We ran RPBE//r²SCAN+rVV10 on the ligand transfer F* + CCl4 → Cl* + CFCl3, which hands Cl to a top Sc atom (originally bonded to 5 F) on ScF3(100) (5-fold-coordinated site) (1.62 nm^2 surface supercell) (remark: r2SCAN+rVV10 missed its lab check on barriers; the saddle may be that of another motion) and found that its E(TS) − E(adsorbed state) is 0.74 eV, its saddle-point energy relative to the separated reactants is 0.93 eV, its ETS − E_products(ads) is 0.16 eV and its overall barrier height with desorption, max(Ej − Ei) for state j after state i is 0.93 eV.

When the reaction NH3(g) + CH3* → NH2* + CH4(g) (exchange with a surface group; the molecule's H atom bonds to the surface group's C atom, and the rest of the molecule stays on the surface) at a surface Ga atom on otherwise H-covered GaN(0001), strained by −1.5% in its plane (H on three top atoms in four, a neighbouring Ga bears H, 1.02 nm² cell) is calculated with RPBE//r²SCAN+rVV10 (remark: not checked against measurements), the barrier height referenced to the adsorbed state is 1.49 eV, the ΔETS with reactants at infinite separation as reference is 0.35 eV and the barrier for the back reaction of the adsorbed products is 0.36 eV.

We ran RPBE//r²SCAN+rVV10 on the reaction SiH3* → SiH2* + H* (decomposition of an adsorbed fragment; the group's H moves to a surface Ga atom that is two bonds from its site, and its Si atom bonds to a surface Sb atom that is bonded to its site) at two bonded surface atoms (Ga-SiH3 and Sb-H) on GaSb (110) surface, otherwise clean (periodic surface cell, 1.58 nm²) (remark: r2SCAN+rVV10 missed its lab check on barriers) and found that its barrier height is 1.42 eV and its barrier for the reverse reaction is 0.58 eV.

When the ligand transfer F* + AlCl2(CH3) → Cl* + AlFCl(CH3), which hands Cl to a top Si atom (originally bonded to 3 O and 1 F) on amorphous SiO2 with 4.1 F per nm² (1.45 nm² cell) is calculated with HSE06-D3(BJ)//r²SCAN+rVV10 (remark: r2SCAN+rVV10 missed its lab check on barriers; a higher saddle may lie on the way; one patch of a glass that a learned potential made; the surface is metastable, as it has a lower form), the E(TS) − E(adsorbed state) is 1.05 eV, the saddle-point energy relative to the separated reactants is 0.15 eV, the ETS − E_products(ads) is 0.89 eV and the overall barrier height with desorption, max(Ej − Ei) for state j after state i is 1.20 eV.

We ran r²SCAN on r²SCAN+rVV10 geometries on the reaction W-O + H2O → W-OH + H-O of one molecule with one W-O bond in amorphous WO3 network (single typical site: bond length 1.94 Å, W under attack with 6 O neighbors, departing O with 2 W neighbors and a bond angle of 121°) (remark: barely checked against measurements; a learned potential made the glass; other bonds change too; its cells are open ones, with large voids; probably about 0.2 eV too low, to judge by coupled cluster on molecules; the search is unsure in glasses with a metal; the highest of 2 saddles; includes the molecule's move from another atom, where it may react more easily; a higher saddle may lie on the way) and found that its E_act with respect to the molecule's most favorable state next to the bond is 1.46 eV.

We ran RPBE//r²SCAN+rVV10 on the etch step (*Ge)2(*GeH)Ge(CH3) + H2O(g) → (*Ge)2Ge(CH3)(OH) + *GeH2 (H2O breaking the Ge-Ge dimer bond) on Ge(100)-(2×1), with one H on each dimer atom (1.28 nm² cell) (remark: r2SCAN+rVV10 missed its lab check on barriers) and found that its E_act (adsorbed reactants → TS) is 1.52 eV, its saddle-point energy relative to the separated-reactant asymptote is 1.56 eV, its reverse activation barrier is 0.89 eV and its ΔE‡_overall (maximum of Ej − Ei with state j after state i) is 1.56 eV.

We ran ωB97M-V//r²SCAN+rVV10 on the reaction N-H* + Ni(acac)2 → N-Ni(acac)* + Hacac (first ligand exchange) on β-Si3N4(0001), surface coverage 6.0 NH2 nm⁻² and 6.0 NH nm⁻² (periodic surface cell, 1.50 nm²) (remark: r2SCAN+rVV10 missed its lab check on barriers; a spin crossing wasn't calculated) and found that its barrier height referenced to the adsorbed state is 1.85 eV, its ΔETS with reactants at infinite separation as reference is 0.23 eV and its barrier for the back reaction of the adsorbed products is 0.33 eV.

When the etch step (*C)2(*CF)CF + F(g) → (*C)(*CF)CF2 + *C• (F• breaking the C-C back bond) on C(100)-(2×1):F diamond, singly F-terminated dimer atoms (1.01 nm^2 surface supercell) is calculated with RPBE//r²SCAN+rVV10 (remark: r2SCAN+rVV10 missed its lab check on barriers; semilocal DFT tends to lower or remove radicals' barriers), the E(TS) − E(adsorbed state) is 3.31 eV, the saddle-point energy relative to the separated reactants is 3.32 eV and the reverse activation barrier, Ea,rev is 0.91 eV.

When the reaction C2H5* + H* → C2H6(g) (recombinative desorption) at a threefold atom at the trench's edge and the dimer atom that it bears (In-C2H5 and As-H) on otherwise clean (001) surface of InAs in the β2(2×4) structure (periodic surface cell, 2.96 nm²) is calculated with HSE06-D3(BJ)//r²SCAN+rVV10 (remark: r2SCAN+rVV10 missed its lab check on barriers; a higher saddle may lie on the way), the barrier height is 1.69 eV and the barrier for the back reaction of the adsorbed products is 2.25 eV.

When the etch step (*Ge)(*Si)(*SiCl)GeCl + Cl(g) → (*Ge)(*SiCl)GeCl2 + *Si• (Cl• breaking the Ge-Si back bond, from the Ge side) on Si0.5Ge0.5(100)-(2×1), with one Cl on each dimer atom (at a site where one Ge atom starts bonded to Cl at 2.16, Si at 2.41, Si at 2.47, Ge at 2.44 Å, 1.22 nm² cell) is calculated with HSE06-D3(BJ)//r²SCAN+rVV10 with a ωB97M-V cluster correction (remark: r2SCAN+rVV10 missed its lab check on barriers; one random arrangement of the alloy; other bonds change too; semilocal DFT tends to lower or remove radicals' barriers; the saddle may be that of another motion), the forward activation barrier from an intermediate state is 0.59 eV, the reverse activation energy from an intermediate is 1.46 eV and the maximum energy climb along the reaction path, from any state to a later one is 0.59 eV.

When the reaction Si-H + NH3 → Si-NH2 + H2 of one molecule with one Si-H bond in hydrogenated amorphous silicon, with 10% H (modelled as H12Si108) (at one 1.5 Å bond picked as typical, with the attacked Si bonded to H at 1.50, Si at 2.30, Si at 2.32 and Si at 2.32 Å, and the leaving H to 1 Si) is calculated with r²SCAN+rVV10 (remark: barely checked against measurements; a learned potential made the glass; other bonds change too; probably about 0.2 eV too low, to judge by coupled cluster on molecules; the highest of 2 saddles; includes the molecule's move from another atom, where it may react more easily), the E_act with respect to the molecule's most favorable state next to the bond is 1.54 eV.

When the ligand transfer F* + TiCl4 → Cl* + TiFCl3, which hands Cl to a top Hf atom (originally bonded to 6 F; already with 1 Cl in place of as many F) on HfF4 (100) (1.52 nm^2 surface supercell) is calculated with RPBE//r²SCAN+rVV10 (remark: r2SCAN+rVV10 missed its lab check on barriers; a lower path may exist; the barrier may be largely the molecule's release from another site), the E(TS) − E(adsorbed state) is 1.01 eV, the saddle-point energy relative to the separated reactants is 1.95 eV and the ETS − E_products(ads) is 0.99 eV.

We ran HSE06-D3(BJ)//r²SCAN+rVV10 on the reaction NH3(g) + C2H5* → NH2* + C2H6(g) (exchange with a surface group; the molecule's H atom bonds to the surface group's C atom, and the rest of the molecule stays on the surface) at a surface Al atom on (11-20) surface of AlN, otherwise clean (with H bound to one N next to the site, in a cell of 1.07 nm²) (remark: not checked against measurements) and found that its E_act (adsorbed reactants → TS) is 1.47 eV and its saddle-point energy relative to the reactant asymptote is -0.31 eV.

We ran RPBE//r²SCAN+rVV10 on the reaction O-H* + O-TiCl3* → (O)2TiCl2* + HCl (later ligand exchange; following O-H* + TiCl4 → O-TiCl3* + HCl; the grafted Ti is bonded to one O and one OH of the surface) on amorphous InGaZnO4 with 6.9 OH per nm² (1.16 nm² cell) (remark: r2SCAN+rVV10 missed its lab check on barriers; one patch of a glass that a learned potential made) and found that its activation energy Ea is 0.18 eV, its transition-state energy relative to the adsorbed products is 0.39 eV and its overall kinetic barrier (largest E_later − E_earlier over all pairs of states, counting desorption) is 0.18 eV.

We ran r²SCAN+rVV10 on the reaction Si3H8(g) → SiH(SiH3)2* + H* (dissociative adsorption) at facing atoms of two dimer rows (bare Si and bare Si) on bare Si(001)-2×1 (slab area 2.36 nm² per cell) (remark: this method missed its lab check on barriers; a state with two lone dangling bonds may have a lower, spin-polarized form; no saddle was found; the barrier from the intact adsorbed state is unknown) and found that its forward barrier relative to the initial state of the path is 0.00 eV.

We ran r²SCAN+rVV10 on the reaction Si-CH3 + CH3OH → Si-OCH3 + CH4 of one molecule with one Si-CH3 bond in organosilicate glass (SiCOH) with one methyl group to three Si (modelled as Si30C10O55H30) (at the bond with the lowest transition state found) (remark: barely checked against measurements; the glass is a bond-switching model; probably about 0.2 eV too low, to judge by coupled cluster on molecules) and found that its E_act with respect to the molecule's most favorable state next to the bond is 1.78 eV.

We ran r²SCAN on r²SCAN+rVV10 geometries on the reaction Ta-O + CH3OH → Ta-OCH3 + H-O of one molecule with one Ta-O bond in amorphous Ta2O5 network (a single typical 2.03 Å bond between the attacked Ta (bound to 6 O) and the leaving O (bound to 3 Ta, angles to the bond 130° and 135°)) (remark: barely checked against measurements; a learned potential made the glass; other bonds change too; probably about 0.2 eV too low, to judge by coupled cluster on molecules; the search is unsure in glasses with a metal; includes the molecule's move from another atom, where it may react more easily; the attacked bond doesn't fully break) and found that its E_act with respect to the molecule's most favorable state next to the bond is 1.69 eV.

When the etch step CH3F(g) → CH3 (on 1 O) + F (on 2 Sr), with the surface's Ti-O parted (CH3F breaking its C-F bond) on bare SrO-terminated tetragonal SrTiO3(001) (1.21 nm^2 surface supercell) is calculated with r²SCAN+rVV10 (remark: not checked against measurements), the E(TS) − E(adsorbed state) is 1.86 eV, the saddle-point energy relative to the separated reactants is 1.42 eV and the reverse activation barrier, Ea,rev is 3.13 eV.

We ran r²SCAN+rVV10 on the reaction OH* + HCOOH → O2CH* + H2O (surface group's replacement) on hydroxylated β-Ga2O3(010), with 5.8 terminal OH and 5.8 bridging OH per nm² (1.37 nm² cell) (remark: not checked against measurements; no saddle was found; the barrier from the intact adsorbed state is unknown) and found that its activation barrier relative to the start of the reaction pathway is 0.00 eV and its overall kinetic barrier for reaction and desorption (largest cumulative climb between any state and a later one) is 0.77 eV.

When the reaction Ti(NMe2)3* → Ti(NMe2)2* + NMe2* (further dissociation; following Ti(NMe2)4 → Ti(NMe2)3* + NMe2*; the grafted Ti is bonded to three O of the surface) on clean anatase TiO2(101) (slab area 1.16 nm² per cell) is calculated with HSE06-D3(BJ)//r²SCAN+rVV10 (remark: not checked against measurements), the activation energy Ea is 1.56 eV and the activation energy of the backward reaction is 0.34 eV.

We ran r²SCAN+rVV10 on the reaction Si-O + NH3 → Si-NH2 + H-O of one molecule with one Si-O bond in amorphous La2Si2O7 network (reaction at Si in 4-fold O coordination, cleaving a representative 1.61 Å bond to O that is linked to 1 Si and 2 La at 95° and 139° to the cleaved bond) (remark: barely checked against measurements; a learned potential made the glass; other bonds change too; probably about 0.2 eV too low, to judge by coupled cluster on molecules; the search is unsure in glasses with a metal; includes the molecule's move from another atom, where it may react more easily; the attacked bond doesn't fully break) and found that its E_act with respect to the molecule's most favorable state next to the bond is 2.14 eV.

We ran rev-vdW-DF2//r²SCAN+rVV10 on the reaction Cu(acac)2 → Cu(acac)* + acac* (dissociative adsorption) on bare Co(0001) facet (periodic surface cell, 0.84 nm²) (remark: r2SCAN+rVV10 missed its lab check on barriers; a barrierless path may exist; a higher saddle may lie on the way; crowded by its periodic images; the saddle covers only a later part of the step) and found that its barrier height referenced to the adsorbed state is -0.12 eV, its ΔETS with reactants at infinite separation as reference is -2.25 eV and its overall barrier height, largest energy difference between any state and a later, higher one is 0.00 eV.

We ran r²SCAN+rVV10 on the etch step *PH2 + *PH → *P + PH3(g) (PH3 forming from PH2 and a neighbouring PH; once the site has reacted with 3 HF) on clean InP(110) surface (1.47 nm^2 surface supercell) (remark: not checked against measurements; a higher saddle may lie on the way; the initial surface may have a lower form; the reference surface relaxed to a lower form; the saddle covers only a later part of the step) and found that its activation energy barrier is 1.33 eV.

We ran rev-vdW-DF2//r²SCAN+rVV10 on the ligand transfer F* + Ga(CH3)3 → CH3* + GaF(CH3)2, which hands CH3 to a top Sn atom (originally bonded to 6 F) on SnF4 (001) (1.65 nm^2 surface supercell) (remark: r2SCAN+rVV10 missed its lab check on barriers; its electronic state is in doubt) and found that its E(TS) − E(adsorbed state) is 0.53 eV.